Calculated properties

Crystal  Case  Theory  Remark  Result
amorphous indium-gallium oxide (2:1 In:Ga)  In atom (bonded to 5 O; to 6 O without the defect; 3.93 Å from the defect) at an O vacancy holding two H (charge 0; as two H on metals; the missing O was bonded to 2 In and 2 Ga; nearest metals In at 1.9 Å, Ga at 2.1 Å, In at 2.1 Å, Ga at 2.9 Å and Ga at 3.4 Å)  r2SCAN  not checked against measurements; a learned potential made the glass; includes a lasting rearrangement of the glass; with the core hole its sign may differ  initial-state In 1s core-level shift (CLS) from the mean In binding energy in the defect-free film 0.10 eV; In 1s binding energy shift in the initial-state approximation, relative to the same atom without the defect 0.09 eV
hydroxylated m-HfO2(-111) with terminal and bridging OH coverages of 2.3 and 2.3 nm⁻²  intact adsorbed Co(CO)3(NO), at a coverage of 0.76/nm²  r²SCAN on r²SCAN+rVV10 geometries  a bond of the surface opens  vacuum level (VL) shift due to the adsorbate, referenced to the adsorbate-free surface 0.32 eV